Formula; Space group; Theory; Result
Sn₃GaMg₄Sr₂; P4̄m2; r2SCAN; "imaginary part of the dielectric constant due to interband transitions at 0.5 eV 16; imaginary part of the dielectric constant due to interband transitions at 0.75 eV 9.4; imaginary part of the dielectric constant due to interband transitions at 1 eV 12; imaginary part of the dielectric constant due to interband transitions at 1.25 eV 11; imaginary part of the dielectric constant due to interband transitions at 1.5 eV 12; imaginary part of the dielectric constant due to interband transitions at 2 eV 13"
Pt₇LaSb₂P₂; I4/mmm; r2SCAN; "imaginary part of the dielectric constant due to interband transitions at 0.5 eV 65; imaginary part of the dielectric constant due to interband transitions at 0.75 eV 36; imaginary part of the dielectric constant due to interband transitions at 1 eV 47; imaginary part of the dielectric constant due to interband transitions at 1.25 eV 43; imaginary part of the dielectric constant due to interband transitions at 1.5 eV 28; imaginary part of the dielectric constant due to interband transitions at 2 eV 22"
Sn₂Nb₃Ti₂; C2/m; r2SCAN; "imaginary part of the dielectric constant due to interband transitions at 0.5 eV 68; imaginary part of the dielectric constant due to interband transitions at 0.75 eV 53; imaginary part of the dielectric constant due to interband transitions at 1 eV 38; imaginary part of the dielectric constant due to interband transitions at 1.25 eV 34; imaginary part of the dielectric constant due to interband transitions at 1.5 eV 31; imaginary part of the dielectric constant due to interband transitions at 2 eV 25"
Ga₄CuPd₃; R3; r2SCAN; "imaginary part of the dielectric constant due to interband transitions at 3 eV 16; imaginary part of the dielectric constant due to interband transitions at 5 eV 6.7"
AlGa₂Sc₂; P4/mbm; r2SCAN; "imaginary part of the dielectric constant due to interband transitions at 0.5 eV 41; imaginary part of the dielectric constant due to interband transitions at 0.75 eV 39; imaginary part of the dielectric constant due to interband transitions at 1 eV 38; imaginary part of the dielectric constant due to interband transitions at 1.25 eV 26; imaginary part of the dielectric constant due to interband transitions at 1.5 eV 21; imaginary part of the dielectric constant due to interband transitions at 2 eV 18"
BaNi2Ir; R-3m; r2SCAN; "imaginary part of the dielectric constant due to interband transitions at 0.5 eV 27; imaginary part of the dielectric constant due to interband transitions at 0.75 eV 27; imaginary part of the dielectric constant due to interband transitions at 1 eV 25; imaginary part of the dielectric constant due to interband transitions at 1.25 eV 32; imaginary part of the dielectric constant due to interband transitions at 1.5 eV 34; imaginary part of the dielectric constant due to interband transitions at 2 eV 18"
ZrTe; P4/nmm; r2SCAN+rVV10; "imaginary part of the dielectric constant due to interband transitions at 3 eV 8.6; imaginary part of the dielectric constant due to interband transitions at 5 eV 9.6"
SnTi₂Mg; P4/mmm; r2SCAN; "imaginary part of the dielectric constant due to interband transitions at 0.5 eV 39; imaginary part of the dielectric constant due to interband transitions at 0.75 eV 36; imaginary part of the dielectric constant due to interband transitions at 1 eV 29; imaginary part of the dielectric constant due to interband transitions at 1.25 eV 24; imaginary part of the dielectric constant due to interband transitions at 1.5 eV 27; imaginary part of the dielectric constant due to interband transitions at 2 eV 19"
Sc₄SiTe₂Se; P2/m; r2SCAN; "imaginary part of the dielectric constant due to interband transitions at 3 eV 7.8; imaginary part of the dielectric constant due to interband transitions at 5 eV 7.9"
Ba2In4Ga3Sn; P-4m2; r2SCAN; "imaginary part of the dielectric constant due to interband transitions at 3 eV 15; imaginary part of the dielectric constant due to interband transitions at 5 eV 4.6"
Rh₄ScLa₂As₃; P4̄m2; r2SCAN; "imaginary part of the dielectric constant due to interband transitions at 0.5 eV 35; imaginary part of the dielectric constant due to interband transitions at 0.75 eV 28; imaginary part of the dielectric constant due to interband transitions at 1 eV 29; imaginary part of the dielectric constant due to interband transitions at 1.25 eV 20; imaginary part of the dielectric constant due to interband transitions at 1.5 eV 16; imaginary part of the dielectric constant due to interband transitions at 2 eV 15"
SrRh3Ge2; Imma; r2SCAN; "imaginary part of the dielectric constant due to interband transitions at 0.5 eV 33; imaginary part of the dielectric constant due to interband transitions at 0.75 eV 18; imaginary part of the dielectric constant due to interband transitions at 1 eV 18; imaginary part of the dielectric constant due to interband transitions at 1.25 eV 20; imaginary part of the dielectric constant due to interband transitions at 1.5 eV 23; imaginary part of the dielectric constant due to interband transitions at 2 eV 19"
Ga₂Mg₃Ca₂; C2/m; r2SCAN; "imaginary part of the dielectric constant due to interband transitions at 3 eV 7.5; imaginary part of the dielectric constant due to interband transitions at 5 eV 3.9"
CuLa₂GeN; P2₁/m; r2SCAN; "imaginary part of the dielectric constant due to interband transitions at 3 eV 9.3; imaginary part of the dielectric constant due to interband transitions at 5 eV 8.6"
Ga₂Ni₄Y₂Ca; C2/m; r2SCAN; "imaginary part of the dielectric constant due to interband transitions at 3 eV 10; imaginary part of the dielectric constant due to interband transitions at 5 eV 6.0"
Al₂Fe₇; P3̄m1; r2SCAN; "imaginary part of the dielectric constant due to interband transitions at 0.5 eV 46; imaginary part of the dielectric constant due to interband transitions at 0.75 eV 37; imaginary part of the dielectric constant due to interband transitions at 1 eV 30; imaginary part of the dielectric constant due to interband transitions at 1.25 eV 24; imaginary part of the dielectric constant due to interband transitions at 1.5 eV 19; imaginary part of the dielectric constant due to interband transitions at 2 eV 18"
AgMg₂Sc₂; I4/mmm; r2SCAN; "imaginary part of the dielectric constant due to interband transitions at 0.5 eV 44; imaginary part of the dielectric constant due to interband transitions at 0.75 eV 47; imaginary part of the dielectric constant due to interband transitions at 1 eV 36; imaginary part of the dielectric constant due to interband transitions at 1.25 eV 28; imaginary part of the dielectric constant due to interband transitions at 1.5 eV 21; imaginary part of the dielectric constant due to interband transitions at 2 eV 13"
rock-salt HfC; -; r2SCAN; "imaginary part of the dielectric constant due to interband transitions at 3 eV 9.9; imaginary part of the dielectric constant due to interband transitions at 5 eV 8.3"
CePdAl; P-62m; r2SCAN; "imaginary part of the dielectric constant due to interband transitions at 3 eV 11; imaginary part of the dielectric constant due to interband transitions at 5 eV 9.4"
Sn₃Ir₂MgCa₂; Cm; r2SCAN; "imaginary part of the dielectric constant due to interband transitions at 3 eV 11; imaginary part of the dielectric constant due to interband transitions at 5 eV 7.2"
TiPd4Zn3; I4/mmm; r2SCAN; "imaginary part of the dielectric constant due to interband transitions at 3 eV 20; imaginary part of the dielectric constant due to interband transitions at 5 eV 7.4"
Cu₂AsTeSe₂; Cmc2₁; r2SCAN; "imaginary part of the dielectric constant due to interband transitions at 0.5 eV 21; imaginary part of the dielectric constant due to interband transitions at 0.75 eV 9.5; imaginary part of the dielectric constant due to interband transitions at 1 eV 8.5; imaginary part of the dielectric constant due to interband transitions at 1.25 eV 6.7; imaginary part of the dielectric constant due to interband transitions at 1.5 eV 7.1; imaginary part of the dielectric constant due to interband transitions at 2 eV 9.2"
SnRhSb; P2₁/c; r2SCAN; "imaginary part of the dielectric constant due to interband transitions at 0.5 eV 41; imaginary part of the dielectric constant due to interband transitions at 0.75 eV 24; imaginary part of the dielectric constant due to interband transitions at 1 eV 13; imaginary part of the dielectric constant due to interband transitions at 1.25 eV 9.3; imaginary part of the dielectric constant due to interband transitions at 1.5 eV 11; imaginary part of the dielectric constant due to interband transitions at 2 eV 18"
SrBiSb2; P4/mmm; r2SCAN+rVV10; "imaginary part of the dielectric constant due to interband transitions at 3 eV 6.6; imaginary part of the dielectric constant due to interband transitions at 5 eV 4.5"